[r2SCAN+U] VAl3O6 (C2, #5): atomic volume = 9 Å³/atom
[r2SCAN+rVV10] In12ZnEuSe7S7 (R3, #146): atomic volume = 28 Å³/atom
[DFT-r2SCAN] MgLiBN2 (I-4m2, #119): atomic volume = 13 Å³/atom
[DFT-HSE06] CuAg2PS4 (P-42m, #111): atomic volume = 20 Å³/atom
[DFT-r2SCAN] In3Pt2 (P-3m1, #164): atomic volume = 20 Å³/atom
[DFT-r2SCAN] CaGeSiO5 (P212121, #19): atomic volume = 11 Å³/atom
[DFT-r2SCAN] Zr7C4N2S2 (P-3m1, #164): atomic volume = 14 Å³/atom
[r2SCAN+rVV10] TiCu2Cl6 (P-1, #2): atomic volume = 21 Å³/atom